Task: estimate the PBEsol result for trigonal ScMg7N2 (P-3m1).
Answer: calculated density 2.25 g/cc, formation energy with respect to competing phases 40 meV/atom and DOS at EF 0.22 per eV per atom

Task: estimate the r2SCAN+rVV10 result for MgIn4 (P-3m1).
Answer: calculated density 6.52 g/cc, formation energy with respect to competing phases 38 meV/atom, atomization energy per atom 2.51 eV per atom and DOS at EF 0.40 per eV per atom

Task: estimate the HSE06 result for tetragonal DyBiO4 (I41/a).
Answer: calculated density 9.20 g/cc and formation energy with respect to competing phases 22 meV/atom

Q: What does r²SCAN give for tetragonal Li2MoSiN4 (I-4)?
A: The calculated density is 3.56 g/cc, the formation energy with respect to competing phases is 70 meV/atom and the atomization energy per atom is 4.96 eV per atom.